{"formula": "melt-quenched amorphous InGaZnO₄ (quench rate 270 K/ps)", "case": "Zn atom (bonded to 4 O at 1.91 to 2.12 Å), pristine, quenched model 4", "xc": "r2SCAN with semicore states", "remark": "such values missed their lab check; a learned potential made the glass", "quadrupole coupling C_Q of ⁶⁷Zn [MHz]": 21.3}